First-principles data

Task: estimate the DFT-r2SCAN result for Sr-doped, O-deficient tetragonal ZrO2 (P42/nmc) with Sr on 3.12% of cation sites and compensating vacancies on 1.56% of O sites (coherent with the (111) plane of the polar phase at +3% biaxial strain, in its own most stable orientation, one SQS supercell (Zr31SrO63)) (remark: not checked against measurements; the tetragonal cell is distorted, and is tetragonal only on average).
Answer: minimum pseudocubic lattice parameter 5.174 Å, intermediate pseudocubic lattice constant 5.191 Å and longest pseudocubic lattice parameter 5.265 Å